{"compound": "Hf0.5Zr0.5O2 in the polar orthorhombic Pca2_1 phase", "system": "(111) film, -1% biaxial strain, Hf16Zr16O64 SQS cell, homogeneous polarization switching via Pbcm with O crossing the cation planes", "method": "HSE06 on r2SCAN+rVV10 geometries", "theoretical band gap E_g (at the transition state) [eV]": 5.72}